Calculated properties

Task: estimate the HSE06//r²SCAN+rVV10 result for m-HfO2(-111), clean before modification, with 3.1 O nm⁻² converted to 2 Br each (1.31 nm² supercell).
Answer: ΔV_vac relative to the unmodified surface, referenced to the bulk-like potential in the slab interior 1.15 eV

Q: What does RPBE//r²SCAN+rVV10 give for Si(111), each top Si atom capped by one Cl, after adsorption of 6.9 Cl nm⁻² (1.15 nm² supercell) (remark: a rebuilt layer, which a real surface needn't reach; r2SCAN+rVV10 missed its lab check on level shifts)?
A: The ΔV_vac relative to the unmodified surface, referenced to the bulk-like potential in the slab interior is 0.27 eV.

Task: estimate the HSE06//r²SCAN+rVV10 result for a rearranged form of amorphous SiO2 with F, after replacing 0.7 O per nm² by 2 F each (1.45 nm² cell) (remark: one patch of a glass that a learned potential made).
Answer: ΔV_vac relative to the unmodified surface, referenced to the bulk-like potential in the slab interior -0.01 eV